Calculated properties

At the HSE06 level, MoW5Fe2S8 (space group P1) (remark: doubtful: it includes the strain energy of another functional's geometry) shows an enthalpy of mixing ΔH_mix from the P-1 end members Mo3FeS4 and W3FeS4 of -5.079 meV/atom.